First-principles data

compound & symmetry & system & functional & remark & conduction band minimum below the vacuum level [eV] \\
\hline
Sr2PtIrO6 & C2/m & (100) surface, ending in Sr over O, from the bulk band edges & r²SCAN & The ionisation energy lies outside the usual range, so it may be wrong & 0.77 \\
calcium gallate (110) surface & Pna2₁ & terminated by half a plane of O, with 2 O and Ga beneath, from the bulk band edges & HSE & - & 2.91 \\